Calculated properties

- NiAs-type AlAs (P63/mmc), +1.2% biaxial strain in the (0001) plane: HSE06 lowest q = 0 optical phonon frequency ν_opt (minus sign if imaginary) 155.7 1/cm
- Fe2LaC2 (I4/mmm), +4.5% biaxial strain in the (001) plane, other dimensions held: MACE-MPA-0 (machine-learned potential) lowest q = 0 optical phonon frequency ν_opt (minus sign if imaginary) 60.94 1/cm
- Al2NP (R3m): r2SCAN lowest q = 0 optical phonon frequency ν_opt (minus sign if imaginary) 162.6 1/cm
- GaCuC4N4 (P-43m), +1.5% uniaxial strain along [111], other dimensions held: r2SCAN lowest q = 0 optical phonon frequency ν_opt (minus sign if imaginary) 72.07 1/cm, average electronic part of the relative permittivity 2.759, mean long-wavelength refractive index 1.661, optical birefringence (extraordinary minus ordinary) 0.010
- Al2Zn2O5 (Ima2): r2SCAN+D3(BJ) lowest q = 0 optical phonon frequency ν_opt (minus sign if imaginary) -95.59 1/cm, average electronic part of the relative permittivity 3.618, mean long-wavelength refractive index 1.902
- GaYCO (R-3m): PBEsol lowest q = 0 optical phonon frequency ν_opt (minus sign if imaginary) 88.10 1/cm, average electronic part of the relative permittivity 8.351, mean long-wavelength refractive index 2.890
- elemental selenium (Se) (C2/m), at 1 GPa: PET-OMat-S+D3(BJ) (machine-learned potential) lowest q = 0 optical phonon frequency ν_opt (minus sign if imaginary) 30.98 1/cm
- 15R-SiC (R3m), +1.6% uniaxial strain along [11-20], other dimensions held: SevenNet-l3i5 (machine-learned potential) lowest q = 0 optical phonon frequency ν_opt (minus sign if imaginary) 141.1 1/cm
- Zn6S5Te (Cm), +1% uniaxial strain along [010]: PBEsol lowest q = 0 optical phonon frequency ν_opt (minus sign if imaginary) 45.55 1/cm
- Cr4W3Nb2 (P-3m1): PBEsol lowest q = 0 optical phonon frequency ν_opt (minus sign if imaginary) 119.4 1/cm
- Au2HPS4 (P1): r2SCAN lowest q = 0 optical phonon frequency ν_opt (minus sign if imaginary) 45.21 1/cm, average electronic part of the relative permittivity 4.827, mean long-wavelength refractive index 2.197
- Pt2Mo2Ti3Hf (I4mm), +2.4% biaxial strain in the (110) plane: HSE06 lowest q = 0 optical phonon frequency ν_opt (minus sign if imaginary) 60.70 1/cm